Simulation summary

Within PBEsol ΔSCF on r2SCAN+rVV10 geometries, a Cl atom (bonded to Si; accepting an H bond from O; one of 2 alike) of intact adsorbed SiCl2 on α-cristobalite SiO2(101) surface with 4.9 single silanol groups per nm² (θ = 0.61 nm⁻²) (remark: not checked against measurements; at best metastable, as a reacted form is lower) is found to have a ΔEB(Cl 2p3/2) relative to Si-bonded Cl in SiCl2 gas of -1.42 eV.